Calculated properties

Q: What does DFT (r2SCAN) give for Sm2MoMn2FeGe4 (space group P-4m2) (remark: 4f moments left out)?
A: The energy gain of the FM state over the most stable alternative spin configuration is -107 meV per magnetic atom.

Task: estimate the DFT (r2SCAN) result for YTiRuO6 (space group P-31c).
Answer: energy gain of the FM state over the most stable alternative spin configuration -15 meV per magnetic atom

Task: estimate the r2SCAN+U result for Mg2MnVO4 (space group Pmma).
Answer: energy gain of the FM state over the most stable alternative spin configuration -150 meV per magnetic atom

Task: estimate the DFT (r2SCAN) result for Mn2Ir (space group Cmcm).
Answer: energy gain of the FM state over the most stable alternative spin configuration -331 meV per magnetic atom

Q: What does DFT (r2SCAN) give for CaTiSe2 (space group R-3m)?
A: The energy gain of the FM state over the most stable alternative spin configuration is -66 meV per magnetic atom.

Task: estimate the DFT (r2SCAN) result for MgFe2Ir4Al (space group P4/mmm).
Answer: energy gain of the FM state over the most stable alternative spin configuration 164 meV per magnetic atom

Task: estimate the DFT (r2SCAN) result for Ba3ScRhBi4 (space group P21/m) (remark: the magnetic order is undecided).
Answer: energy gain of the FM state over the most stable alternative spin configuration -1 meV per magnetic atom

Task: estimate the r2SCAN+U+rVV10 result for CuCrF8 (space group Cmcm) (remark: the magnetic order is undecided).
Answer: energy gain of the FM state over the most stable alternative spin configuration -71 meV per magnetic atom